HSE06 predicts that a vacancy on the S sublattice in chalcopyrite CuAlS2 has a (0/+2) CTL above the VBM of 0.56 eV, a (0/+2) CTL below the CBM of 2.60 eV, a (-1/0) CTL above the VBM of 2.21 eV and a (-1/0) CTL below the CBM of 0.95 eV.

r2SCAN+rVV10 with HSE06 band edges predicts that a S dopant on an As site in BaGe2As2 [P42mc, tetragonal] has a (0/+1) CTL above the VBM of 0.69 eV and a (0/+1) CTL below the CBM of 0.01 eV.